Computed values

Compound & System & Theory & Remark & Result \\
\hline
gaseous BCl2(iPr-amd) & name: dichloro(N,N'-diisopropylacetamidinato)borane & ωB97X-D3(BJ) & - & B partial atomic charge (Hirshfeld) 0.12 e; Hirshfeld charge q(Cl) per atom -0.17 e; Hirshfeld charge summed over the N,N'-diisopropylacetamidinato ligand 0.22 e \\
(110) surface of α-PbO2-type (Pbcn) TiO2 & with water at a chemical potential of -1.5 eV from a free molecule's energy at 0 K, lowest termination found & r²SCAN+rVV10 & this method missed its lab check & surface formation energy 1.32 J/m^2 \\
4H-silicon carbide & B–B defect pair ($\mathrm{B_{C}}$–$\mathrm{B_{Si}}$), 4H polytype, charge 0, on the C site with 4 Si at 1.89 Å and the Si site with 4 C at 1.89 to 1.90 Å, atom: C with 1 B at 1.64 Å and 3 Si at 1.92 to 1.93 Å, 1.6 Å from the defect & HSE06 ΔSCF on r²SCAN geometries & such values missed their lab check & C 1s core-level shift relative to the same site in the perfect crystal 0.30 eV; C 1s BE shift referenced to the mean over C sites in the pristine host 0.32 eV \\
solid Pt(C9H12F6NO2)2 (C9H12F6NO2 has SMILES COCCN=C(C)CC([O-])(C(F)(F)F)C(F)(F)F) & molecular crystal, space group P-1, 1 formula unit per primitive cell, hypothetical packing copied from the Pd analogue & PBE0-D4//rev-vdW-DF2 & the same calculation in rev-vdW-DF2 missed its lab check on differences between like compounds & static energy of sublimation ΔE$_{sub}$, phonons and molecular vibrations excluded 139.7 kJ/mol; solid-to-gas enthalpy change at 298 K 133.9 kJ/mol; D4 London dispersion contribution to the sublimation energy (no vibrations) 139.0 kJ/mol \\